{"compound": "Ce(CN2)Cl", "space_group": "P21/m", "method": "r2SCAN", "electron effective mass for density of states calculations [m_e]": 43, "effective density of states in the conduction band at 300 K [per cm³]": 7.2e+21, "energy difference from the first conduction band to the next with the same spin [eV]": 0.00, "density of states effective mass of holes [m_e]": 43, "NV (300 K) [per cm³]": 7e+21, "separation of the two highest valence bands in the VBM spin channel [eV]": 0.00}
{"compound": "NaMgNpCl6", "space_group": "P-31c", "method": "r2SCAN+rVV10", "electron effective mass for density of states calculations [m_e]": 26, "effective density of states in the conduction band at 300 K [per cm³]": 3.4e+21, "energy difference from the first conduction band to the next with the same spin [eV]": 0.00, "exchange splitting between the conduction band minima of the two spin channels [eV]": 0.84, "density of states effective mass of holes [m_e]": 23, "NV (300 K) [per cm³]": 2.9e+21}
{"compound": "NaAg2UCl8", "space_group": "P-1", "method": "r2SCAN+U", "electron effective mass for density of states calculations [m_e]": 5.4, "effective density of states in the conduction band at 300 K [per cm³]": 3.2e+20, "energy difference from the first conduction band to the next with the same spin [eV]": 0.00, "exchange splitting between the conduction band minima of the two spin channels [eV]": 0.53, "effective mass of a hole (m*h) [m_e]": 36, "density of states effective mass of holes [m_e]": 14}
{"compound": "Mg2SnGeP4", "space_group": "I-4", "method": "r2SCAN", "electron effective mass for density of states calculations [m_e]": 1.5, "effective density of states in the conduction band at 300 K [per cm³]": 4.8e+19, "energy distance from the lowest conduction band to the next [eV]": 0.06, "effective mass of a hole (m*h) [m_e]": 0.62, "density of states effective mass of holes [m_e]": 0.73, "NV (300 K) [per cm³]": 1.6e+19}
{"compound": "K2MgPd2O6", "space_group": "C2/m", "method": "r2SCAN", "electron effective mass for density of states calculations [m_e]": 4.2, "effective density of states in the conduction band at 300 K [per cm³]": 2.2e+20, "energy distance from the lowest conduction band to the next [eV]": 0.35, "effective mass of a hole (m*h) [m_e]": 2.2, "density of states effective mass of holes [m_e]": 3.0, "NV (300 K) [per cm³]": 1.3e+20}
{"compound": "C20H11N3", "space_group": "P-1", "method": "r2SCAN+rVV10", "electron effective mass for density of states calculations [m_e]": 5.3, "effective density of states in the conduction band at 300 K [per cm³]": 3.1e+20, "energy distance from the lowest conduction band to the next [eV]": 0.21, "effective mass of a hole (m*h) [m_e]": 5.8, "density of states effective mass of holes [m_e]": 4.7, "NV (300 K) [per cm³]": 2.6e+20}
{"compound": "Ba2CrO5", "space_group": "C2/m", "method": "r2SCAN", "electron effective mass for density of states calculations [m_e]": 12, "effective density of states in the conduction band at 300 K [per cm³]": 1.1e+21, "energy distance from the lowest conduction band to the next [eV]": 0.00, "effective mass of a hole (m*h) [m_e]": 3.7, "density of states effective mass of holes [m_e]": 5.5, "NV (300 K) [per cm³]": 3.2e+20}
{"compound": "CsSrLaBr6", "space_group": "P-31c", "method": "r2SCAN+rVV10", "electron effective mass for density of states calculations [m_e]": 40, "effective density of states in the conduction band at 300 K [per cm³]": 6.5e+21, "energy distance from the lowest conduction band to the next [eV]": 0.00, "effective mass of a hole (m*h) [m_e]": 6.0, "density of states effective mass of holes [m_e]": 13, "NV (300 K) [per cm³]": 1.1e+21}
{"compound": "RbNaZnS2", "space_group": "C2/c", "method": "r2SCAN+rVV10", "electron effective mass for density of states calculations [m_e]": 0.28, "effective density of states in the conduction band at 300 K [per cm³]": 3.8e+18, "energy distance from the lowest conduction band to the next [eV]": 1.01, "effective mass of a hole (m*h) [m_e]": 1.9, "density of states effective mass of holes [m_e]": 2.2, "NV (300 K) [per cm³]": 8.4e+19}
{"compound": "K2SrI2Cl2", "space_group": "I4/mmm", "method": "r2SCAN+rVV10", "electron effective mass for density of states calculations [m_e]": 0.38, "effective density of states in the conduction band at 300 K [per cm³]": 6e+18, "energy distance from the lowest conduction band to the next [eV]": 0.75, "effective mass of a hole (m*h) [m_e]": 3.7, "density of states effective mass of holes [m_e]": 5.2, "NV (300 K) [per cm³]": 3e+20}
{"compound": "FrY3F10", "space_group": "Fm-3m", "method": "r2SCAN", "electron effective mass for density of states calculations [m_e]": 2.1, "effective density of states in the conduction band at 300 K [per cm³]": 7.5e+19, "energy distance from the lowest conduction band to the next [eV]": 0.44, "effective mass of a hole (m*h) [m_e]": 11, "density of states effective mass of holes [m_e]": 27, "NV (300 K) [per cm³]": 3.5e+21}
{"compound": "Rb2Ga2O(OH)6", "space_group": "Aea2", "method": "r2SCAN", "electron effective mass for density of states calculations [m_e]": 0.45, "effective density of states in the conduction band at 300 K [per cm³]": 7.6e+18, "energy distance from the lowest conduction band to the next [eV]": 1.38, "effective mass of a hole (m*h) [m_e]": 18, "density of states effective mass of holes [m_e]": 23, "NV (300 K) [per cm³]": 2.7e+21}
{"compound": "Tb2O2Se", "space_group": "P-3m1", "method": "r2SCAN", "electron effective mass for density of states calculations [m_e]": 0.99, "effective density of states in the conduction band at 300 K [per cm³]": 2.5e+19, "energy distance from the lowest conduction band to the next [eV]": 2.15, "effective mass of a hole (m*h) [m_e]": 0.79, "density of states effective mass of holes [m_e]": 1.9, "NV (300 K) [per cm³]": 6.8e+19}
{"compound": "Cu2GaSbS4", "space_group": "Pmn21", "method": "r2SCAN", "electron effective mass for density of states calculations [m_e]": 1.1, "effective density of states in the conduction band at 300 K [per cm³]": 2.8e+19, "energy distance from the lowest conduction band to the next [eV]": 0.00, "effective mass of a hole (m*h) [m_e]": 1.9, "density of states effective mass of holes [m_e]": 3.5, "NV (300 K) [per cm³]": 1.7e+20}
{"compound": "SrHoCuS3", "space_group": "Cmcm", "method": "r2SCAN", "electron effective mass for density of states calculations [m_e]": 0.68, "effective density of states in the conduction band at 300 K [per cm³]": 1.4e+19, "energy distance from the lowest conduction band to the next [eV]": 0.47, "effective mass of a hole (m*h) [m_e]": 1.1, "density of states effective mass of holes [m_e]": 1.2, "NV (300 K) [per cm³]": 3.4e+19}
{"compound": "PtIn6Si2O9", "space_group": "Fm-3m", "method": "r2SCAN", "electron effective mass for density of states calculations [m_e]": 0.83, "effective density of states in the conduction band at 300 K [per cm³]": 1.9e+19, "energy distance from the lowest conduction band to the next [eV]": 1.33, "effective mass of a hole (m*h) [m_e]": 3.1, "density of states effective mass of holes [m_e]": 14, "NV (300 K) [per cm³]": 1.4e+21}